Task: estimate the PBEsol result for ordered Pb₂AsCl₀.₅Br₀.₅ (space group P2/m, monoclinic).
Answer: minimum optical phonon frequency ω_min at the Γ point (imaginary modes negative) 30.55 cm⁻¹

Task: estimate the HSE06 result for GaLaOS₂ (space group Pca2₁, orthorhombic).
Answer: volume 20.2 Å³/atom